Computed values

F at the (11-24)[1-100] symmetric tilt grain boundary in hcp Ru, one solute atom per 0.65 nm² by r2SCAN (remark: this method missed its lab check) -> ΔE_seg for the most stable segregation site, bulk Ru substitutional reference (negative = attractive) -1.88 eV